Computed values

At the r²SCAN level, Al₂LaPd₃ [P6/mmm, hexagonal] shows a real permittivity ε′ at 633 nm of -5.1 and an imaginary relative permittivity (2nk) at 633 nm of 12.

According to r²SCAN, Sc3Ru [Cmcm] has a real permittivity ε′ at 633 nm of -1.2 and an imaginary relative permittivity (2nk) at 633 nm of 20.

At the r²SCAN level, MoIr5 [P-62m] shows a real permittivity ε′ at 633 nm of -6.3 and an imaginary relative permittivity (2nk) at 633 nm of 44.

According to r²SCAN+rVV10, BaBr₅Pt [C2/c, monoclinic] has a real permittivity ε′ at 633 nm of 4.2 and an imaginary relative permittivity (2nk) at 633 nm of 0.95.

At the r²SCAN level, C₃Hf₄N [R3̄m, rhombohedral] shows a real permittivity ε′ at 633 nm of 4.2 and an imaginary relative permittivity (2nk) at 633 nm of 6.3.

According to r²SCAN, Al₄Sr₃Zn₂ [C2/m, monoclinic] has a real permittivity ε′ at 633 nm of -2.8 and an imaginary relative permittivity (2nk) at 633 nm of 19.

According to r²SCAN, LaPdPt₂Sn₃Y₂ [Amm2, orthorhombic] has a real permittivity ε′ at 633 nm of -0.81 and an imaginary relative permittivity (2nk) at 633 nm of 23.

At the r²SCAN level, Ba₂Mg₃Sn₄Zn [P4̄m2, tetragonal] shows a real permittivity ε′ at 633 nm of 11 and an imaginary relative permittivity (2nk) at 633 nm of 18.

According to r²SCAN, Pt₅SiZr [P4/mmm, tetragonal] has a real permittivity ε′ at 633 nm of 12 and an imaginary relative permittivity (2nk) at 633 nm of 37.

According to r²SCAN, Ag₄Au₂In₃ [P1̄, triclinic] has a real permittivity ε′ at 633 nm of -19 and an imaginary relative permittivity (2nk) at 633 nm of 17.

At the r²SCAN level, Ga₄LaRh₂Sr [Amm2, orthorhombic] shows a real permittivity ε′ at 633 nm of -3.2 and an imaginary relative permittivity (2nk) at 633 nm of 14.

According to r²SCAN, SrCuZnGa2 [I-4m2] has a real permittivity ε′ at 633 nm of -6.2 and an imaginary relative permittivity (2nk) at 633 nm of 14.